F3 Hf2 O4 Tl3 (I4/mmm) by r²SCAN => net magnetization 0.0 μB/atom
GdLuO3 (R3c) by HSE => calculated minimum vertical gap between the valence and conduction bands 5.81 eV